Q: What does DFT-PBE give for AlAs4In5P2 (space group Cm, No. 8)?
A: The E_f is -0.27 eV atom⁻¹.

Task: estimate the PET-OMAD-S (machine-learned potential) result for Au2Nb3S6Te (space group P-62m, No. 189).
Answer: lowest Γ-point phonon frequency excluding acoustic modes (imaginary reported as negative) -32.40 cm-1